{"compound": "Ag1 In3 La2 Pd2 Y1", "space_group": "#38", "method": "DFT-r2SCAN", "mean atoms-in-molecules (AIM) basin volume for La [Å^3]": 22.7, "mean atoms-in-molecules (AIM) basin volume for Y [Å^3]": 17.0, "mean atoms-in-molecules (AIM) basin volume for Pd [Å^3]": 26.6, "mean atoms-in-molecules (AIM) basin volume for Ag [Å^3]": 22.9, "mean atoms-in-molecules (AIM) basin volume for In [Å^3]": 25.6}
{"compound": "Al2 O12 Pb1 Se4", "space_group": "#1", "method": "DFT-r2SCAN", "mean atoms-in-molecules (AIM) basin volume for Pb [Å^3]": 22.4, "mean atoms-in-molecules (AIM) basin volume for Al [Å^3]": 3.2, "mean atoms-in-molecules (AIM) basin volume for Se [Å^3]": 14.7, "mean atoms-in-molecules (AIM) basin volume for O [Å^3]": 14.0}
{"compound": "Na2Y2ZrSe6", "space_group": "C2/m", "method": "r²SCAN+rVV10", "mean atoms-in-molecules (AIM) basin volume for Na [Å^3]": 9.5, "mean atoms-in-molecules (AIM) basin volume for Y [Å^3]": 14.9, "mean atoms-in-molecules (AIM) basin volume for Zr [Å^3]": 13.5, "mean atoms-in-molecules (AIM) basin volume for Se [Å^3]": 37.5}
{"compound": "Na1 Ni1 P2 Rb1", "space_group": "#63", "method": "DFT-r2SCAN", "mean atoms-in-molecules (AIM) basin volume for Rb [Å^3]": 26.2, "mean atoms-in-molecules (AIM) basin volume for Na [Å^3]": 10.1, "mean atoms-in-molecules (AIM) basin volume for Ni [Å^3]": 15.3, "mean atoms-in-molecules (AIM) basin volume for P [Å^3]": 29.6}
{"compound": "Al6 Hf1 Mn6", "space_group": "#44", "method": "DFT-r2SCAN", "mean atoms-in-molecules (AIM) basin volume for Hf [Å^3]": 16.0, "mean atoms-in-molecules (AIM) basin volume for Mn [Å^3]": 16.2, "mean atoms-in-molecules (AIM) basin volume for Al [Å^3]": 13.2}
{"compound": "Ge1 Na1 O4 Tl1", "space_group": "#62", "method": "DFT-r2SCAN", "mean atoms-in-molecules (AIM) basin volume for Na [Å^3]": 8.1, "mean atoms-in-molecules (AIM) basin volume for Tl [Å^3]": 16.4, "mean atoms-in-molecules (AIM) basin volume for Ge [Å^3]": 8.2, "mean atoms-in-molecules (AIM) basin volume for O [Å^3]": 15.6}
{"compound": "Ca3 In9 Zn2", "space_group": "#71", "method": "DFT-r2SCAN", "mean atoms-in-molecules (AIM) basin volume for Ca [Å^3]": 15.8, "mean atoms-in-molecules (AIM) basin volume for Zn [Å^3]": 20.6, "mean atoms-in-molecules (AIM) basin volume for In [Å^3]": 28.9}
{"compound": "La2 Mg1 Ru2", "space_group": "#15", "method": "DFT-r2SCAN", "mean atoms-in-molecules (AIM) basin volume for La [Å^3]": 23.9, "mean atoms-in-molecules (AIM) basin volume for Mg [Å^3]": 8.2, "mean atoms-in-molecules (AIM) basin volume for Ru [Å^3]": 30.3}